DFT results

HSE06 gives cesium metaphosphate (CsPO₃) (space group P2₁/c) a static dielectric constant of 6.4.
r²SCAN predicts that LiAgBr₂ (space group Pmn2₁) has a static dielectric constant of 5.5.
r²SCAN gives RbScCl₂F₂ (space group P4/mmm) a static dielectric constant of 7.1.
r²SCAN predicts that PbCdF₆ (space group R3̄) has a static dielectric constant of 6.9.
r²SCAN predicts that Sr₂WO₅ (space group Pna2₁) has a static dielectric constant of 41.1.
r²SCAN predicts that ScClF₂ (space group P4/mmm) has a static dielectric constant of 10.7.
r²SCAN gives Cs₄CaMg₃F₁₂ (space group R3̄m) a static dielectric constant of 6.7.
r²SCAN predicts that Ca₅In₂Sb₆ (space group Pbam) has a static dielectric constant of 19.9.
r²SCAN+rVV10 predicts that InSb2S4I (space group C2/m) has a static dielectric constant of 50.0.
r²SCAN+rVV10 predicts that Na₂SrZnSb₂ (space group Pmc2₁) has a static dielectric constant of 20.0.
r²SCAN+rVV10 predicts that sodium tetrabromoaluminate (NaAlBr₄) (space group Cmcm) has a static dielectric constant of 7.8.
r²SCAN+rVV10 predicts that BaYCuTe3 (space group Cmcm) has a static dielectric constant of 15.5.
r²SCAN predicts that LiMgH₃ (space group R3c) has a static dielectric constant of 10.0.
r²SCAN+rVV10 gives thallium(I) orthoborate (Tl₃BO₃) (space group P6₃/m) a static dielectric constant of 13.3.
r²SCAN gives CaSc2O4 (space group Pnma) a static dielectric constant of 20.1.
r²SCAN+rVV10 gives CaGa₂P₂ (space group P6₃/mmc) a static dielectric constant of 15.8.